Computed values

Q: What does r2SCAN+rVV10 give for the reaction O-H* + Hf(NMe2)4 → O-Hf(NMe2)3* + HNMe2 (Hf(NMe2)4 = tetrakis(dimethylamido)hafnium) at a full inhibitor layer of pivalic acid (bound by tBuCOOH + OH* → C5H9O2* + H2O; 2.8 per nm²) on a-SiO2 with a surface OH coverage of 4.1 per nm² (1.45 nm² cell) (remark: an unconfirmed saddle; one patch of a glass that a learned potential made; the slab has a lower form)?
A: The atoms-in-molecules (AIM) charge of the reacting O atom at the transition state is -1.60 e, the atoms-in-molecules (AIM) charge of the reacting H atom at the transition state is 0.46 e, the atoms-in-molecules (AIM) charge of the reacting Hf atom at the transition state is 2.49 e and the atoms-in-molecules (AIM) charge of the reacting N atom at the transition state is -1.17 e.